formula  symmetry  theory  result
Na1 Se2 Tl1  R-3m, no. 166  DFT (r2SCAN)  orientationally averaged effective hole mass (harmonic average) 1.175 m₀
Mo2PtNi  I4/mmm  WC  heat of formation -0.2 eV/atom